DFT results

When Ni14CuZn (space group Amm2, orthorhombic) is calculated with DFT (r2SCAN), the Ni 3d partial density of states at the Fermi level per eV per Ni atom is 1.06, the Cu 3d partial density of states at the Fermi level per eV per Cu atom is 0.24 and the Zn 3d partial density of states at the Fermi level per eV per Zn atom is 0.013.

When Sc6NiRh2 (space group Fmmm, orthorhombic) is calculated with DFT (r2SCAN), the Sc 3d partial density of states at the Fermi level per eV per Sc atom is 0.66, the Ni 3d partial density of states at the Fermi level per eV per Ni atom is 0.64 and the Rh 4d partial density of states at the Fermi level per eV per Rh atom is 0.39.

When Pd3InAl (space group P21/m, monoclinic) is calculated with DFT (r2SCAN), the Pd 4d partial density of states at the Fermi level per eV per Pd atom is 0.17, the In 5s partial density of states at the Fermi level per eV per In atom is 0.088, the In 5p partial density of states at the Fermi level per eV per In atom is 0.34 and the Al 3p partial density of states at the Fermi level per eV per Al atom is 0.36.

We ran DFT (r2SCAN) on Sr2Ni4InAs3 (space group P-4m2, tetragonal) and found that its Sr 4d partial density of states at the Fermi level per eV per Sr atom is 0.42, its Ni 3d partial density of states at the Fermi level per eV per Ni atom is 0.86, its In 5s partial density of states at the Fermi level per eV per In atom is 0.093, its In 5p partial density of states at the Fermi level per eV per In atom is 0.40, its As 4s partial density of states at the Fermi level per eV per As atom is 0.053 and its As 4p partial density of states at the Fermi level per eV per As atom is 0.45.

We ran DFT (r2SCAN) on CoPtZnAl (space group F-43m, cubic) and found that its Co 3d partial density of states at the Fermi level per eV per Co atom is 0.28, its Pt 5d partial density of states at the Fermi level per eV per Pt atom is 0.11, its Zn 3d partial density of states at the Fermi level per eV per Zn atom is 0.010 and its Al 3p partial density of states at the Fermi level per eV per Al atom is 0.20.

When Heusler Au2HfIn is calculated with DFT (r2SCAN), the Au 5d partial density of states at the Fermi level per eV per Au atom is 0.058, the Hf 5d partial density of states at the Fermi level per eV per Hf atom is 0.53, the In 5s partial density of states at the Fermi level per eV per In atom is 0.020 and the In 5p partial density of states at the Fermi level per eV per In atom is 0.20.

We ran DFT (r2SCAN) on LaNiRuAs2 (space group P4/nmm, tetragonal) and found that its La 5d partial density of states at the Fermi level per eV per La atom is 0.75, its La 4f partial density of states at the Fermi level per eV per La atom is 0.11, its Ni 3d partial density of states at the Fermi level per eV per Ni atom is 0.75, its Ru 4d partial density of states at the Fermi level per eV per Ru atom is 0.76, its As 4s partial density of states at the Fermi level per eV per As atom is 0.054 and its As 4p partial density of states at the Fermi level per eV per As atom is 0.34.

We ran DFT (r2SCAN) on TiTa3Fe4 (space group P4/mmm, tetragonal) and found that its Ti 3d partial density of states at the Fermi level per eV per Ti atom is 0.37, its Ta 5d partial density of states at the Fermi level per eV per Ta atom is 0.54 and its Fe 3d partial density of states at the Fermi level per eV per Fe atom is 0.42.

When LaZrSb2 (space group R-3m) is calculated with r2SCAN+rVV10, the La 5d partial density of states at the Fermi level per eV per La atom is 0.46, the La 4f partial density of states at the Fermi level per eV per La atom is 0.14, the Zr 4d partial density of states at the Fermi level per eV per Zr atom is 1.29, the Sb 5s partial density of states at the Fermi level per eV per Sb atom is 0.007 and the Sb 5p partial density of states at the Fermi level per eV per Sb atom is 0.12.

We ran DFT (r2SCAN) on Ca2Ni3RhSi4 (space group P-4m2, tetragonal) and found that its Ca 3d partial density of states at the Fermi level per eV per Ca atom is 0.32, its Ni 3d partial density of states at the Fermi level per eV per Ni atom is 0.35, its Rh 4d partial density of states at the Fermi level per eV per Rh atom is 0.35 and its Si 3p partial density of states at the Fermi level per eV per Si atom is 0.33.

When CaCu3Ga2 (space group P6/mmm, hexagonal) is calculated with DFT (r2SCAN), the Ca 3d partial density of states at the Fermi level per eV per Ca atom is 0.52, the Cu 3d partial density of states at the Fermi level per eV per Cu atom is 0.084, the Ga 4s partial density of states at the Fermi level per eV per Ga atom is 0.050 and the Ga 4p partial density of states at the Fermi level per eV per Ga atom is 0.39.

When WCuAl2 (space group Cmmm) is calculated with DFT (r2SCAN), the W 5d partial density of states at the Fermi level per eV per W atom is 0.84, the Cu 3d partial density of states at the Fermi level per eV per Cu atom is 0.059 and the Al 3p partial density of states at the Fermi level per eV per Al atom is 0.16.

We ran DFT (r2SCAN) on La10Sn3P3 (space group P-62m, hexagonal) and found that its La 5d partial density of states at the Fermi level per eV per La atom is 0.98, its La 4f partial density of states at the Fermi level per eV per La atom is 0.089, its Sn 5s partial density of states at the Fermi level per eV per Sn atom is 0.013, its Sn 5p partial density of states at the Fermi level per eV per Sn atom is 0.21 and its P 3p partial density of states at the Fermi level per eV per P atom is 0.071.

We ran DFT (r2SCAN) on AgIn2 (space group I41/amd, tetragonal) and found that its Ag 4d partial density of states at the Fermi level per eV per Ag atom is 0.052, its In 5s partial density of states at the Fermi level per eV per In atom is 0.11 and its In 5p partial density of states at the Fermi level per eV per In atom is 0.36.

When Po (space group Pm-3m) is calculated with r2SCAN+rVV10, the Po 6p partial density of states at the Fermi level per eV per Po atom is 0.53.

We ran DFT (r2SCAN) on Mg3Pt2In (space group Fd-3m) and found that its Pt 5d partial density of states at the Fermi level per eV per Pt atom is 0.24, its In 5s partial density of states at the Fermi level per eV per In atom is 0.076 and its In 5p partial density of states at the Fermi level per eV per In atom is 0.86.

When Yb2ZnOsO6 (space group C2/m) is calculated with DFT (r2SCAN), the Yb 5d partial density of states at the Fermi level per eV per Yb atom is 0.040, the Yb 4f partial density of states at the Fermi level per eV per Yb atom is 4.46, the Zn 3d partial density of states at the Fermi level per eV per Zn atom is 0.004, the Os 5d partial density of states at the Fermi level per eV per Os atom is 0.35 and the O 2p partial density of states at the Fermi level per eV per O atom is 0.050.

When La3Au4Zn4 (space group Immm, orthorhombic) is calculated with DFT (r2SCAN), the La 5d partial density of states at the Fermi level per eV per La atom is 0.93, the La 4f partial density of states at the Fermi level per eV per La atom is 0.13, the Au 5d partial density of states at the Fermi level per eV per Au atom is 0.054 and the Zn 3d partial density of states at the Fermi level per eV per Zn atom is 0.007.

When CoRuSi (space group P4/nmm, tetragonal) is calculated with DFT (r2SCAN), the Co 3d partial density of states at the Fermi level per eV per Co atom is 0.90, the Ru 4d partial density of states at the Fermi level per eV per Ru atom is 0.83 and the Si 3p partial density of states at the Fermi level per eV per Si atom is 0.18.

We ran r2SCAN+rVV10 on CoFeSe4 (space group P2/m, monoclinic) and found that its Co 3d partial density of states at the Fermi level per eV per Co atom is 0.47, its Fe 3d partial density of states at the Fermi level per eV per Fe atom is 0.85 and its Se 4p partial density of states at the Fermi level per eV per Se atom is 0.34.

We ran DFT (r2SCAN) on SrPtSnSi2 (space group I4mm, tetragonal) and found that its Sr 4d partial density of states at the Fermi level per eV per Sr atom is 0.17, its Pt 5d partial density of states at the Fermi level per eV per Pt atom is 0.21, its Sn 5s partial density of states at the Fermi level per eV per Sn atom is 0.021, its Sn 5p partial density of states at the Fermi level per eV per Sn atom is 0.37 and its Si 3p partial density of states at the Fermi level per eV per Si atom is 0.30.

When Au2Zn2Al (space group Cmc21, orthorhombic) is calculated with DFT (r2SCAN), the Au 5d partial density of states at the Fermi level per eV per Au atom is 0.054, the Zn 3d partial density of states at the Fermi level per eV per Zn atom is 0.005 and the Al 3p partial density of states at the Fermi level per eV per Al atom is 0.31.

When Y3CuIn3Ge2 (space group P-62m, hexagonal) is calculated with DFT (r2SCAN), the Y 4d partial density of states at the Fermi level per eV per Y atom is 0.67, the Cu 3d partial density of states at the Fermi level per eV per Cu atom is 0.14, the In 5s partial density of states at the Fermi level per eV per In atom is 0.059, the In 5p partial density of states at the Fermi level per eV per In atom is 0.21, the Ge 4s partial density of states at the Fermi level per eV per Ge atom is 0.022 and the Ge 4p partial density of states at the Fermi level per eV per Ge atom is 0.26.

When Mg6Al7 (space group R-3m, rhombohedral) is calculated with DFT (r2SCAN), the Al 3p partial density of states at the Fermi level per eV per Al atom is 0.33.

When MgZr3Pd4 (space group I4/mmm, tetragonal) is calculated with DFT (r2SCAN), the Zr 4d partial density of states at the Fermi level per eV per Zr atom is 1.25 and the Pd 4d partial density of states at the Fermi level per eV per Pd atom is 0.27.

We ran DFT (r2SCAN) on Zr5Sn4 (space group P63/mcm, hexagonal) and found that its Zr 4d partial density of states at the Fermi level per eV per Zr atom is 0.70, its Sn 5s partial density of states at the Fermi level per eV per Sn atom is 0.010 and its Sn 5p partial density of states at the Fermi level per eV per Sn atom is 0.14.

We ran DFT (r2SCAN) on SrNi2Zn2 (space group Fddd) and found that its Sr 4d partial density of states at the Fermi level per eV per Sr atom is 0.37, its Ni 3d partial density of states at the Fermi level per eV per Ni atom is 0.45 and its Zn 3d partial density of states at the Fermi level per eV per Zn atom is 0.008.

We ran DFT (r2SCAN) on La5Zr3N8 (space group R-3m, rhombohedral) and found that its La 5d partial density of states at the Fermi level per eV per La atom is 0.42, its La 4f partial density of states at the Fermi level per eV per La atom is 0.077, its Zr 4d partial density of states at the Fermi level per eV per Zr atom is 0.29 and its N 2p partial density of states at the Fermi level per eV per N atom is 0.078.

We ran DFT (r2SCAN) on ScTi2Mo (space group P4/mmm) and found that its Sc 3d partial density of states at the Fermi level per eV per Sc atom is 0.69, its Ti 3d partial density of states at the Fermi level per eV per Ti atom is 0.78 and its Mo 4d partial density of states at the Fermi level per eV per Mo atom is 0.76.

When AuSnAs2 (space group C2/m) is calculated with DFT (r2SCAN), the Au 5d partial density of states at the Fermi level per eV per Au atom is 0.11, the Sn 5s partial density of states at the Fermi level per eV per Sn atom is 0.049, the Sn 5p partial density of states at the Fermi level per eV per Sn atom is 0.63, the As 4s partial density of states at the Fermi level per eV per As atom is 0.028 and the As 4p partial density of states at the Fermi level per eV per As atom is 0.11.

When Rh3InSnS2 (space group R-3m, rhombohedral) is calculated with DFT (r2SCAN), the Rh 4d partial density of states at the Fermi level per eV per Rh atom is 0.27, the In 5s partial density of states at the Fermi level per eV per In atom is 0.027, the In 5p partial density of states at the Fermi level per eV per In atom is 0.078, the Sn 5s partial density of states at the Fermi level per eV per Sn atom is 0.082, the Sn 5p partial density of states at the Fermi level per eV per Sn atom is 0.045 and the S 3p partial density of states at the Fermi level per eV per S atom is 0.086.

When CrSbSe2 (space group R-3m, rhombohedral) is calculated with DFT (r2SCAN), the Cr 3d partial density of states at the Fermi level per eV per Cr atom is 0.047, the Sb 5s partial density of states at the Fermi level per eV per Sb atom is 0.037, the Sb 5p partial density of states at the Fermi level per eV per Sb atom is 0.48 and the Se 4p partial density of states at the Fermi level per eV per Se atom is 0.038.